{"compound": "rhombohedral ordered Mg0.6Zn0.4Se0.4Te0.6", "space_group": "R3m", "system": "+2% biaxial strain in the (10-10) plane", "method": "r2SCAN", "remark": "without LO-TO splitting", "highest zone-center phonon [cm-1]": 310}
{"compound": "cubic Mn7Pd", "space_group": "Fm-3m", "method": "PBEsol+SOC", "remark": "doubtful", "density of states within about 0.2 eV of the Fermi level [states/eV per atom]": 1.518, "largest spin moment on one atom [μB]": 0.412, "largest orbital moment on one atom, in size [μB]": 0.007}
{"compound": "CsIF6", "space_group": "R-3", "system": "+2% biaxial strain in the (10-10) plane, other dimensions held", "method": "evGW0@r²SCAN", "calculated smallest direct gap [eV]": 7.477}
{"compound": "tetragonal Ga3AgAs2Te2", "space_group": "P-4m2", "method": "BLYP", "lowest optical phonon at the zone centre (negative if imaginary) [cm⁻¹]": 31.40}
{"compound": "tetragonal BSi2P", "space_group": "I-42d", "system": "+2.4% uniaxial strain along [100], other dimensions held", "method": "PET-MAD-S 1.6+D3(BJ) (machine-learned potential)", "energy relative to the unstrained cell [meV/atom]": 5.647, "uniaxial stress, positive in tension [GPa]": 4.915}
{"compound": "triclinic ordered NaCd0.5Zn1.5Al0.5Ga0.5Se4", "space_group": "P1", "method": "r2SCAN", "electron effective mass [m_e]": 0.17}
{"compound": "hexagonal aluminum diboride (AlB2)", "space_group": "P6/mmm", "expt.": "formation enthalpy -16 kcal/mol, or -0.231 eV/atom (298 K)", "method": "HSE06", "remark": "doubtful: it includes the strain energy of another functional's geometry", "formation energy [eV/atom]": -0.05}
{"compound": "cubic Zn6Cu", "space_group": "Fm-3m", "method": "PET-MAD-S 1.6 (machine-learned potential)", "shear modulus (Hill average) [GPa]": 17.17, "Young's modulus (Hill average) [GPa]": 48.28, "elastic constant C11 [GPa]": 92.79, "elastic constant C12 [GPa]": 82.44, "elastic constant C44 [GPa]": 36.04, "Poisson's ratio (Hill average)": 0.406}
{"compound": "Ti2CuAg3", "space_group": "P-6m2", "system": "+0.75% biaxial strain in the (11-20) plane", "method": "PBEsol", "volume [Å³/atom]": 15.7}
{"compound": "orthorhombic NiSrSiGe2", "space_group": "Fmm2", "method": "HSE06", "calculated band gap [eV]": 0.00}
{"compound": "rhombohedral ordered Cd0.25Hg0.25Zn0.5S", "space_group": "R3m", "system": "-1.5% uniaxial strain along [11-20]", "method": "LDA", "calculated smallest direct gap [eV]": 0.462}
{"compound": "trigonal MoNbSe3Te", "space_group": "P3m1", "method": "rVV10", "spin polarisation near the Fermi level [%]": -0.03, "shear modulus (Hill average) [GPa]": 22.12, "Young's modulus (Hill average) [GPa]": 56.79, "elastic constant C11 [GPa]": 119.7, "elastic constant C12 [GPa]": 39.77, "elastic constant C13 [GPa]": 13.99}